the gas-phase reaction TiF(OMe)3 → TiF(OMe)2 + OMe was studied in a collision-limit estimate on r2SCAN-D4//PBE0-D3(BJ) (remark: not checked against measurements), where its log10 of the upper limit to the high-pressure-limit rate constant (s⁻¹) at 200 °C equals -24.8, its log10 of the upper limit to the high-pressure-limit rate constant (s⁻¹) at 300 °C equals -17.1 and its log10 of the upper limit to the high-pressure-limit rate constant (s⁻¹) at 400 °C equals -11.6. the gas-phase reaction [InMeCl2]2 → 2 InMeCl2 was studied in a collision-limit estimate on CCSD(T)//PBE0-D3(BJ) (remark: not checked against measurements), where its log10 of the upper limit to the high-pressure-limit rate constant (s⁻¹) at 200 °C equals 4.7, its log10 of the upper limit to the high-pressure-limit rate constant (s⁻¹) at 300 °C equals 7.2 and its log10 of the upper limit to the high-pressure-limit rate constant (s⁻¹) at 400 °C equals 9.0. Within a collision-limit estimate on ωB97M(2)//PBE0-D3(BJ), the gas-phase reaction AlCl3(py) → AlCl3 + pyridine (py: pyridine) (remark: not checked against measurements) is found to have a log10 of the upper limit to the high-pressure-limit rate constant (s⁻¹) at 200 °C of -0.6 and a log10 of the upper limit to the high-pressure-limit rate constant (s⁻¹) at 300 °C of 2.7. the gas-phase reaction LaCp2(vinyl) → LaCp2 + vinyl was studied in a collision-limit estimate on PBE0-D3(BJ) (remark: not checked against measurements), where its log10 of the upper limit to the high-pressure-limit rate constant (s⁻¹) at 200 °C equals -15.1, its log10 of the upper limit to the high-pressure-limit rate constant (s⁻¹) at 300 °C equals -9.1 and its log10 of the upper limit to the high-pressure-limit rate constant (s⁻¹) at 400 °C equals -4.8. Within a collision-limit estimate on PBE0-D3(BJ), the gas-phase reaction W(CO)5(CNMe) → W(CO)4(CNMe) + CO (CNMe: methyl isocyanide) (remark: not checked against measurements) is found to have a log10 of the upper limit to the high-pressure-limit rate constant (s⁻¹) at 200 °C of -3.2, a log10 of the upper limit to the high-pressure-limit rate constant (s⁻¹) at 300 °C of 0.6 and a log10 of the upper limit to the high-pressure-limit rate constant (s⁻¹) at 400 °C of 3.3. the gas-phase reaction Mo(CO)5(PF3) → Mo(CO)5 + PF3 was studied in a collision-limit estimate on CCSD(T)//PBE0-D3(BJ) (remark: not checked against measurements), where its log10 of the upper limit to the high-pressure-limit rate constant (s⁻¹) at 200 °C equals 0.9, its log10 of the upper limit to the high-pressure-limit rate constant (s⁻¹) at 300 °C equals 4.1 and its log10 of the upper limit to the high-pressure-limit rate constant (s⁻¹) at 400 °C equals 6.2. the gas-phase reaction Fe(CO)4(thf) → Fe(CO)3(thf) + CO (thf: tetrahydrofuran) was studied in a collision-limit estimate on PBE0-D3(BJ) (remark: not checked against measurements; a ground state's spin is unsure), where its log10 of the upper limit to the high-pressure-limit rate constant (s⁻¹) at 200 °C equals 8.9, its log10 of the upper limit to the high-pressure-limit rate constant (s⁻¹) at 300 °C equals 10.8 and its log10 of the upper limit to the high-pressure-limit rate constant (s⁻¹) at 400 °C equals 12.1. Within a collision-limit estimate on ωB97M(2)//PBE0-D3(BJ), the gas-phase reaction RhCp(CO)(NCMe) → RhCp(CO) + MeCN (NCMe: acetonitrile) (remark: not checked against measurements; a ground state's spin is unsure) is found to have a log10 of the upper limit to the high-pressure-limit rate constant (s⁻¹) at 200 °C of 2.0. the gas-phase reaction [InMe2(OAc)]2 → 2 InMe2(OAc) was studied in a collision-limit estimate on r2SCAN-D4//PBE0-D3(BJ) (remark: not checked against measurements), where its log10 of the upper limit to the high-pressure-limit rate constant (s⁻¹) at 200 °C equals 10.1, its log10 of the upper limit to the high-pressure-limit rate constant (s⁻¹) at 300 °C equals 11.8 and its log10 of the upper limit to the high-pressure-limit rate constant (s⁻¹) at 400 °C equals 12.9. Within a collision-limit estimate on ωB97M-V//PBE0-D3(BJ), the gas-phase reaction LaCp2(OEt) → LaCp2 + OEt (remark: not checked against measurements) is found to have a log10 of the upper limit to the high-pressure-limit rate constant (s⁻¹) at 200 °C of -33.1, a log10 of the upper limit to the high-pressure-limit rate constant (s⁻¹) at 300 °C of -23.9 and a log10 of the upper limit to the high-pressure-limit rate constant (s⁻¹) at 400 °C of -17.4. the gas-phase reaction AlMeCl2(OH2) → AlMeCl2 + H2O was studied in a collision-limit estimate on ωB97M-V//PBE0-D3(BJ) (remark: not checked against measurements), where its log10 of the upper limit to the high-pressure-limit rate constant (s⁻¹) at 200 °C equals 6.8, its log10 of the upper limit to the high-pressure-limit rate constant (s⁻¹) at 300 °C equals 8.6 and its log10 of the upper limit to the high-pressure-limit rate constant (s⁻¹) at 400 °C equals 9.9. Within a collision-limit estimate on CCSD(T)//PBE0-D3(BJ), the gas-phase reaction Cu(OAc)2 → Cu(OAc) + OAc (remark: not checked against measurements; the program warned about an electronic state) is found to have a log10 of the upper limit to the high-pressure-limit rate constant (s⁻¹) at 200 °C of -20.7, a log10 of the upper limit to the high-pressure-limit rate constant (s⁻¹) at 300 °C of -13.7 and a log10 of the upper limit to the high-pressure-limit rate constant (s⁻¹) at 400 °C of -8.7.